Computed values

NbSc2 (001) surface (#12), Sc termination above ScNb by r²SCAN → work function 2.94 eV
Ta2O5 (tantalum pentoxide) (#59), (110) slab, O termination above TaO by r²SCAN → computed E_gap at the surface 2.63 eV
FeAl6 (Cmcm), (001) surface, ending in 2 Al over Al and, on the other side, ending in Al over FeAl2 by r²SCAN → surface energy averaged over both terminations 1.35 J m-2, azimuthally averaged mean surface stress (tensile > 0) 2.7 N/m
GaCuHf (10-12) surface (#194), CuGa termination above 2 Hf by r²SCAN → mean of the two principal surface stresses (tension positive) 1.4 N/m
Pa3Rh3Sb4 (I-43d), Ge on Sb's site, in the growth that favours it most by r2SCAN with HSE06 band edges → energy of defect formation with the Fermi level at the gap centre 0.20 eV
PbCdK2 (001) surface (#63), K2Pb termination above Cd, from the bulk band edges by r²SCAN → electron affinity 2.68 eV
K2HfF6 (potassium hexafluorohafnate) (#225), (111) slab, KF3 termination above Hf, from the bulk band edges by HSE06 → ionization potential (IP) 9.94 eV
Ag0.9Cu0.1GaTe2 (#122), random substitutional alloy by r2SCAN+rVV10 → atomic volume 29.8 Å^3/atom